According to HSE06, the Cd$_{\mathrm{Cu}}$ defect (site 1 of 3) in tetragonal Ag$_{5}$Cu$_{3}$ (No. 99) (1 in 12) (remark: doubtful: it includes the strain energy of another functional's geometry) has a substitution energy of -0.22 eV.

According to PBEsol, the neutral Au$_{\mathrm{Ni}}$ defect in tetragonal NiAu$_{4}$Cu$_{2}$ (No. 139) (28-atom cell, from the pure elements) has a formation energy of 0.25 eV.

According to r2SCAN+SOC, the neutral V$_{\mathrm{Pd}}$ defect (site 2 of 4) in orthorhombic Pd$_{3}$Bi (No. 51) (32-atom cell, Bi-rich) (remark: doubtful: it includes the strain energy of another functional's geometry) has a formation energy of 0.11 eV.

At the r2SCAN level, orthorhombic Mo$_{6}$Ag (No. 69) shows a lattice constant a of 3.158 Å, a lattice constant b of 4.413 Å, a lattice constant c of 31.83 Å, a density of 10.23 g/cm³, a mean distance to the nearest neighbour of 2.706 Å and a shortest distance between two atoms of 2.700 Å.